Within r²SCAN+rVV10, ErCl3 (C2/m) (at 300 K) is found to have an intragranular κ_lat along the a axis (grain size 100 nm) of 1.2 W/m-K, a single-grain lattice thermal conductivity κ_l (b axis, 100 nm grain) of 1.2 W/m-K and a c-axis lattice thermal conductivity of a single 100 nm grain of 0.54 W/m-K.
Within r²SCAN+U, triclinic BiMnO5As (P-1) (at a temperature of 300 K) is found to have an intragranular κ_lat along the a axis (grain size 100 nm) of 2.1 W/m-K, a single-grain lattice thermal conductivity κ_l (b axis, 100 nm grain) of 2.2 W/m-K and a c-axis lattice thermal conductivity of a single 100 nm grain of 2.1 W/m-K.